Calculated properties

formula & space group & theory & result \\
\hline
monoclinic indium chromium fluoride (InCr$_{2}$F$_{6}$) & C2 & r²SCAN+U & maximum integrated spin magnetization within an atomic sphere 3.14 μB \\
MgFeRh4Zn2 & P4/mmm & r²SCAN & maximum integrated spin magnetization within an atomic sphere 3.39 μB \\
orthorhombic BFe$_{2}$O$_{4}$ & Pmc2$_{1}$ & r²SCAN+U & maximum integrated spin magnetization within an atomic sphere 3.90 μB; average spin splitting in the highest 1 eV of occupied states 0.001 eV; avg. spin splitting (CBM to CBM + 1 eV) 0.00 eV; energy by which the best altermagnetic configuration is favored over the best non-altermagnetic one 0.5 meV per magnetic atom \\
hexagonal V-Rh-Ga compound VRhGa & P-62m & r²SCAN & maximum integrated spin magnetization within an atomic sphere 0.99 μB \\
tetragonal manganese nickel copper nitride (MnNi$_{2}$CuN) & P4/mmm & r²SCAN & maximum integrated spin magnetization within an atomic sphere 3.07 μB \\
tetragonal strontium manganese niobium oxide (Sr$_{2}$MnNbO$_{6}$) & I4/m & r²SCAN+U & maximum integrated spin magnetization within an atomic sphere 3.30 μB; energy by which the best altermagnetic configuration is favored over the best non-altermagnetic one -0.9 meV per magnetic atom \\
tetragonal yttrium iron boride (YFe$_{4}$B$_{4}$) & P4$_{2}$/n & r²SCAN & maximum integrated spin magnetization within an atomic sphere 1.73 μB; energy by which the best altermagnetic configuration is favored over the best non-altermagnetic one -77 meV per magnetic atom \\
V2PtN & R-3m & r²SCAN & maximum integrated spin magnetization within an atomic sphere 0.56 μB \\